NiPt₂AgAl₄ (Pmmm, No. 47) | DFT (r2SCAN) | electronic DOS in a window of about ±0.2 eV centered on the Fermi energy 0.280 states/eV per atom
CrPt3 (P63/mmc), on the lattice of CrCo3 | DFT (r2SCAN) | electronic DOS in a window of about ±0.2 eV centered on the Fermi energy 1.083 states/eV per atom
PtZn₇ (Fm3̄m, No. 225), +1.5% biaxial strain in the (110) plane | DFT-PBEsol | electronic DOS in a window of about ±0.2 eV centered on the Fermi energy 0.241 states/eV per atom
Pd₅Cu (Cmmm, No. 65), +1.5% biaxial strain in the (001) plane, other dimensions held | DFT (r2SCAN) | electronic DOS in a window of about ±0.2 eV centered on the Fermi energy 1.317 states/eV per atom | mean in-plane normal stress in the tension-positive convention 5.238 GPa
TiPt₂S₃Se₃ (P3m1, No. 156), -0.8% biaxial strain in the (0001) plane | DFT (LDA) | electronic DOS in a window of about ±0.2 eV centered on the Fermi energy 0.136 states/eV per atom
Mn₅V₃ (Cmmm, No. 65), on the lattice of Mo5V3 | AM05 (remark: doubtful) | electronic DOS in a window of about ±0.2 eV centered on the Fermi energy 0.940 states/eV per atom | spin polarization P close to the Fermi level -35.32 % | maximum spin magnetic moment on a single atom 3.229 Bohr magnetons
Ta₂TiVC₃ (Cm, No. 8) | DFT (r2SCAN) | electronic DOS in a window of about ±0.2 eV centered on the Fermi energy 0.429 states/eV per atom
Cs₂NaVI₆ (P3̄m1, No. 164) | DFT (r2SCAN) | electronic DOS in a window of about ±0.2 eV centered on the Fermi energy 0.545 states/eV per atom | spin polarization P close to the Fermi level 99.96 % | maximum spin magnetic moment on a single atom 2.048 Bohr magnetons
UCo₂Ni₂Sn (Imm2, No. 44) | DFT-PBEsol (remark: doubtful: the average over energy may be far from the value at the Fermi level itself, and can even change the other way) | electronic DOS in a window of about ±0.2 eV centered on the Fermi energy 1.177 states/eV per atom
CoPdGeSi3 (R3m), on the lattice of CoNiGeSi3 | r²SCAN-L | electronic DOS in a window of about ±0.2 eV centered on the Fermi energy 0.157 states/eV per atom
HfMnCoPt (Pmmm, No. 47), -0.5% biaxial strain in the (001) plane | r²SCAN-L | electronic DOS in a window of about ±0.2 eV centered on the Fermi energy 0.473 states/eV per atom | average band velocity magnitude at E_F 4.013 10⁵ m/s | spin polarization P close to the Fermi level -77.14 % | maximum spin magnetic moment on a single atom 3.281 Bohr magnetons
Hf₄V₅ (I4/mmm, No. 139) | DFT-PBEsol | electronic DOS in a window of about ±0.2 eV centered on the Fermi energy 1.576 states/eV per atom | spin polarization P close to the Fermi level 1.22 % | maximum spin magnetic moment on a single atom 0.421 Bohr magnetons
CrFe₃S₄ (P4̄3m, No. 215) | optB88-vdW | electronic DOS in a window of about ±0.2 eV centered on the Fermi energy 0.789 states/eV per atom | spin polarization P close to the Fermi level -9.00 % | maximum spin magnetic moment on a single atom 0.576 Bohr magnetons
WNb (Cmme, No. 67) | DFT-PBEsol | electronic DOS in a window of about ±0.2 eV centered on the Fermi energy 0.640 states/eV per atom | average band velocity magnitude at E_F 6.264 10⁵ m/s
Hf₅C₄O (R3̄m, No. 166) | rev-vdW-DF2 | electronic DOS in a window of about ±0.2 eV centered on the Fermi energy 0.274 states/eV per atom
Mn2Fe3Pt2Ni3 (P4/mmm) | AM05 (remark: doubtful) | electronic DOS in a window of about ±0.2 eV centered on the Fermi energy 0.858 states/eV per atom | spin polarization P close to the Fermi level -5.30 % | maximum spin magnetic moment on a single atom 3.250 Bohr magnetons
VMnCoPt (Pmmm, No. 47) | PBEsol+SOC (remark: doubtful) | electronic DOS in a window of about ±0.2 eV centered on the Fermi energy 0.721 states/eV per atom | maximum spin magnetic moment on a single atom 1.991 Bohr magnetons | largest single-atom μ_orb (magnitude) 0.065 Bohr magnetons
Ta₆FeP₂ (P6̄2m, No. 189) | HSE12s+SOC | electronic DOS in a window of about ±0.2 eV centered on the Fermi energy 0.562 states/eV per atom
Nb₂C (P3̄m1, No. 164), +2.25% biaxial strain in the (10-10) plane, other dimensions held | AM05 | electronic DOS in a window of about ±0.2 eV centered on the Fermi energy 0.495 states/eV per atom | average band velocity magnitude at E_F 2.783 10⁵ m/s | E_strain 22.63 meV/atom | mean in-plane normal stress in the tension-positive convention 11.12 GPa
Hf₄BP₃ (Pm3̄m, No. 221), at 3 GPa | PBEsol+SOC | electronic DOS in a window of about ±0.2 eV centered on the Fermi energy 0.364 states/eV per atom
ScFeC2 (Amm2) | DFT (r2SCAN) | electronic DOS in a window of about ±0.2 eV centered on the Fermi energy 0.482 states/eV per atom | average band velocity magnitude at E_F 2.686 10⁵ m/s | spin polarization P close to the Fermi level -53.21 % | maximum spin magnetic moment on a single atom 1.694 Bohr magnetons
PdNiSb4 (P4/mmm) | r²SCAN+rVV10 | electronic DOS in a window of about ±0.2 eV centered on the Fermi energy 0.304 states/eV per atom
WMo₂ReS₈, two-dimensional structure | r²SCAN+rVV10 | electronic DOS in a window of about ±0.2 eV centered on the Fermi energy 0.276 states/eV per atom
GeSe (P63/mmc), +1.2% biaxial strain in the (10-10) plane | SCAN | electronic DOS in a window of about ±0.2 eV centered on the Fermi energy 0.168 states/eV per atom | average band velocity magnitude at E_F 4.371 10⁵ m/s
CeNi₂P₂ (I4/mmm, No. 139), +1.6% biaxial strain in the (100) plane | DFT (r2SCAN) (remark: doubtful: the average over energy may be far from the value at the Fermi level itself, and can even change the other way) | electronic DOS in a window of about ±0.2 eV centered on the Fermi energy 0.996 states/eV per atom
VCu (P4/mmm, No. 123), on the lattice of VNi | DFT-PBEsol | electronic DOS in a window of about ±0.2 eV centered on the Fermi energy 1.090 states/eV per atom | average band velocity magnitude at E_F 3.935 10⁵ m/s
fluorite-type AuIn₂, +3% biaxial strain in the (110) plane, other dimensions held | HISS+SOC | electronic DOS in a window of about ±0.2 eV centered on the Fermi energy 0.306 states/eV per atom | average band velocity magnitude at E_F 13.14 10⁵ m/s | mean in-plane normal stress in the tension-positive convention 3.693 GPa
CePdAs₂ (P4/nmm, No. 129) | hybrid DFT (HSE06) | electronic DOS in a window of about ±0.2 eV centered on the Fermi energy 0.644 states/eV per atom
MgCoCuZn (Pmmm, No. 47) | optPBE-vdW | electronic DOS in a window of about ±0.2 eV centered on the Fermi energy 0.539 states/eV per atom | average band velocity magnitude at E_F 3.496 10⁵ m/s
CaLa₂Se₃ (P3̄m1, No. 164) | DFT (LDA) | electronic DOS in a window of about ±0.2 eV centered on the Fermi energy 0.437 states/eV per atom
CaIn₂Sb (P4/mmm, No. 123) | hybrid DFT (HSE06) | electronic DOS in a window of about ±0.2 eV centered on the Fermi energy 0.398 states/eV per atom | elastic modulus C11 45.48 GPa | elastic modulus C12 41.04 GPa | elastic modulus C13 32.02 GPa | elastic modulus C33 38.37 GPa | elastic modulus C44 13.39 GPa
Ni₂Te₃ (R3̄m, No. 166), at 4.5 GPa | DFT (LDA) | electronic DOS in a window of about ±0.2 eV centered on the Fermi energy 0.550 states/eV per atom